Computed values

1. bare Ru(0001), full inhibitor layer of methoxytrimethylsilane (bound by SiMe3(OMe) → SiC4H11O* + ½ H2), 1.57 nm² cell, 2.5 molecules per nm²: r2SCAN+rVV10 (remark: a molecule has in effect broken) mean interatomic distance of the Si-Ru bonds to the surface 2.36 Å, mean interatomic distance of the C-Ru bonds to the surface 2.16 Å, mean interatomic distance of the O-Ru bonds to the surface 2.26 Å, average Bader partial charge of the largest surface-bound fragment of a molecule -0.40 e, Δμ per cell vs. the uninhibited surface (positive for positive end outward) 1.70 e Å